compound & symmetry & system & theory & remark & result \\
\hline
non-crystalline In–Ga–Zn oxide with [In]:[Ga]:[Zn] = 1:3:2 & - & Zn atom (bonded to 4 O; 3.35 Å from the defect) at an O vacancy (charge +2; the missing O was bonded to 1 In, 1 Ga and 2 Zn; nearest metals Ga at 1.9 Å, Zn at 2.3 Å, Zn at 2.3 Å, In at 2.8 Å and Zn at 3.4 Å) & r2SCAN & such values missed their lab check; a learned potential made the glass & zinc-67 quadrupolar coupling C_Q -15.6 MHz; EFG asymmetry parameter η 0.18 \\
enol Hhfac adsorbed on bare GaAs(110) & - & intact molecule, surface coverage 0.74 nm^-2 & ωB97M-V//r2SCAN+rVV10 & the same calculation in r2SCAN+rVV10 missed its lab check & E$_{ad}$ (negative values indicate attraction to the surface) -1.19 eV \\
MoI$_{4}$* on Mo$_{3}$Si(110) (Si-terminated) with 7.4 Cl per nm² pre-adsorbed & - & 1.35 nm² surface supercell & r2SCAN+rVV10//rev-vdW-DF2 & the same calculation in rev-vdW-DF2 missed its lab check on clean surfaces; the layer rearranges into a higher form than its reference, and a lower one may exist; it may split as it lands; it binds differently on the clean surface & change in adsorption energy relative to the clean surface (positive = weaker binding) 2.72 eV \\
I-doped SnO$_{2}$ (P42/mnm, 2.08% of O sites substituted, 1.1×10²¹ cm⁻³) & - & supercell with periodic neutral dopants, lattice constants from r2SCAN for the undoped host, m site, no spin-orbit & TASK on r2SCAN geometries & the same calculation in HSE06 missed its lab check; another form is close in energy, and other methods may prefer it & Burstein–Moss shift of the undoped host at the same electron concentration in the rigid-band approximation 1.405 eV; Drude effective mass of the dopant-free host with as many conduction electrons, modelled with rigid bands 0.414 m_e; rigid-band unscreened plasma energy of the pristine host at equal electron density 1.96 eV \\
non-crystalline In–Ga–Zn oxide with [In]:[Ga]:[Zn] = 1:4:1 & - & O atom (bonded to 2 Ga and 1 Zn; to 3 Ga without the defect; 4.00 Å from the defect) at an O vacancy (charge 0; the missing O was bonded to 1 In, 1 Ga and 1 Zn; nearest metals In at 2.3 Å, Zn at 2.3 Å, Ga at 2.6 Å, Ga at 2.6 Å and Zn at 3.2 Å) & r2SCAN & such values missed their lab check; a learned potential made the glass; it may ionize in a larger cell; includes a lasting rearrangement of the glass & ¹⁷O NMR quadrupolar coupling parameter C_Q 5.32 MHz; EFG asymmetry parameter η 0.48 \\
monoclinic hafnium oxide & No. 14 & fluorine at the oxygen position adjacent to strontium at the hafnium position, charge 0, spin 1/2, on the O site with 3 Hf at a mean 2.08 Å, about C1 symmetry, nucleus: Hf with 7 O at 2.03 to 2.27 Å, 3.91 Å from the atom with the most spin & r2SCAN on HSE06 geometries & this charge is never the stable one & ∫(ρ↑ − ρ↓) dV over the atom's Voronoi cell 0.006 electrons \\
bare cubic TaN(100), distorted & - & F atom (bonded to C; F-C 1.42 Å; one of 3 alike) of intact adsorbed hexafluorobutadiene, coverage 0.65 per nm² & r2SCAN ΔSCF on r2SCAN+rVV10 geometries & its lab check passed, but had no case like this; the thin slab distorts; the surface is metastable, as it has a lower form; the slab is probably too thin, so it may be 0.4 eV off; at best metastable, as a reacted form is lower & BE(F 1s) relative to the Fermi edge with single-line experimental calibration 686.41 eV \\
aluminum nitride & - & lithium at the aluminum position adjacent to a nitrogen monovacancy, charge -1, atom: Li with 3 N at 1.97 to 1.99 Å, part of the defect & r2SCAN & the vacancy's electrons may be shared out unevenly & QTAIM atomic charge of Li in the ground state 0.83 e \\